Calculated properties

| formula | symmetry | case | functional | remark | result |
|---|---|---|---|---|---|
| zinc-blende GaP | F-43m | Sn on P's site, charge 0, spin 1/2, about C1 symmetry | HSE06 | - | net spin on all the Ga atoms 0.33 electrons; net spin on all the P atoms 0.39 electrons; net spin on all the Sn atoms 0.28 electrons |
| wurtzite GaN | - | complex of a Mn-on-Ga substitution and interstitial N, charge 0, spin 5/2, about C1 symmetry | DD-PBE0 on HSE06 geometries | a state with opposed spins is lower; not HSE06's ground state | net spin on all the Ga atoms 0.15 electrons; net spin on all the Mn atoms 3.83 electrons; net spin on all the N atoms 1.02 electrons |
| β-Ga2O3 | - | complex of a Li-on-Ga substitution and a Zr-on-Ga substitution, charge 0, spin 1/2, on the Ga site with 4 O at a mean 1.84 Å and the Ga site with 6 O at a mean 2.00 Å, about C1 symmetry | PBEsol on HSE06 geometries | - | net spin on all the Ga atoms -0.02 electrons; net spin on all the Li atoms 0.00 electrons; net spin on all the O atoms 1.02 electrons; net spin on all the Zr atoms 0.00 electrons |